[PET-MAD-S 1.6 (machine-learned potential)] BaSr3Ta4Ir4 [I4mm]: GH = 31.52 GPa, Hill-averaged Young's modulus = 79.42 GPa, maximum phonon frequency at Γ (simulation cell) = 219.2 1/cm, mixing energy relative to SrTaIr and BaTaIr in the P4/nmm structure = 6.954 meV atom⁻¹, Poisson's ratio (Voigt–Reuss–Hill average) = 0.260, polycrystalline longitudinal sound velocity = 3.125 km s⁻¹
[DFT (LDA)] (11-20)-oriented Ba2PtCu surface [R3m, no. 160], slab thickness = 8.9 Å: vacuum work function = 2.8 eV
[SCAN+rVV10] SnPt3Se8 [P-3m1], neutral Pt-on-Se antisite (site 1 of 4), 36-atom cell: electronic DOS in a window of about ±0.4 eV centered on the Fermi energy = 0.099 states/eV per atom
[hybrid DFT (HSE06)] CaWO4 [I41/a], Ba substituting for Ca, 25% Ba: unit cell dimension a = 5.384 Å, c = 11.70 Å, average bond length at the dopant site (8 nearest neighbors) = 2.660 Å, ΔV/V (per-atom volumes) = 7.375 %